First-principles data

| Compound | Space group | Case | Theory | Calculated band-gap energy [eV] |
|---|---|---|---|---|
| ordered CaMg₀.₅Cd₁.₅Sb₂ | No. 8 | - | HSE06@PBE | 0.92 |
| ordered Mg₀.₅Hg₀.₅S | No. 160 | at 2 GPa | LMBJ | 1.87 |
| LuBiV₂O₈ | No. 82 | - | HSE06 | 3.76 |
| CaCd₂ZnO₄ | No. 74 | - | LDA | 0.49 |
| AlGa2NO7 | Cm | - | M06-SX | 4.83 |
| SrIn₂PbCl₆ | No. 146 | - | DD-RSH-CAM | 4.94 |
| Hf₃ScCo₂ | No. 42 | - | PBEsol+DMFT | 0.00 |
| ordered LiNbSe₁.₅S₀.₅ | No. 156 | +3% uniaxial strain along [11-20], other dimensions held | HSE06 | 0.99 |